{"formula": "Cd2ZnTe3", "sg": "Cm, monoclinic", "case": "+0.5% uniaxial strain parallel to [001]", "xc": "BLYP+D3", "mean electron effective mass [m_e]": 0.05}
{"formula": "Mo4SSe7", "sg": "P3m1, trigonal", "xc": "vdW-DF-C09", "mean electron effective mass [m_e]": 0.58}
{"formula": "Li4Hg2SiGeO8", "sg": "Pm, monoclinic", "xc": "GGA-PBE", "mean electron effective mass [m_e]": 0.35}
{"formula": "WO3", "sg": "P4/nmm, tetragonal", "case": "+4.5% shear, axes [001] and [110]", "xc": "GLLB-SC", "remark": "doubtful", "mean electron effective mass [m_e]": 0.37, "experiment": "unstrained WO3 (P21/c): electron mass 0.9 m_e (298 K, approximate value)"}
{"formula": "HfZr2O6", "sg": "P-3m1, trigonal", "xc": "optB86b-vdW", "mean electron effective mass [m_e]": 0.91}
{"formula": "Sn3SiO8", "sg": "R-3", "xc": "GGA-PBEsol", "mean electron effective mass [m_e]": 0.15}
{"formula": "GaPO4", "sg": "I-4, tetragonal", "xc": "DFT-LDA", "mean electron effective mass [m_e]": 1.01}
{"formula": "Ga2Al2PAs3", "sg": "Cm, monoclinic", "case": "[100] axis strained by +2%, remaining dimensions unchanged", "xc": "GGA-PBE", "mean electron effective mass [m_e]": 0.08}
{"formula": "AuInO3", "sg": "C2/c, monoclinic", "xc": "GGA-PBE", "mean electron effective mass [m_e]": 1.03}
{"formula": "MgCdZn2S4", "sg": "P3m1, trigonal", "case": "-0.75% (0001) biaxial strain", "xc": "GGA-PBEsol", "mean electron effective mass [m_e]": 0.18}
{"formula": "LaPbAlTiO6", "sg": "F-43m, cubic", "xc": "r²SCAN", "mean electron effective mass [m_e]": 1.51}
{"formula": "Ag2CO3", "sg": "C2/c, monoclinic", "xc": "r²SCAN+D3(BJ)", "mean electron effective mass [m_e]": 0.90}
{"formula": "Ba2ScNbO6", "sg": "Pmm2", "xc": "GGA-PBEsol", "remark": "doubtful", "mean electron effective mass [m_e]": 0.91}
{"formula": "LaBiAl2O6", "sg": "I-42m, tetragonal", "xc": "GGA-PBEsol", "mean electron effective mass [m_e]": 0.30}
{"formula": "LaTaN2O", "sg": "Fmmm, orthorhombic", "xc": "GGA-PBEsol", "mean electron effective mass [m_e]": 0.34}
{"formula": "Cs3LuBr6", "sg": "Fm-3m, cubic", "case": "under 1.5 GPa", "xc": "GGA-PBEsol", "mean electron effective mass [m_e]": 0.36}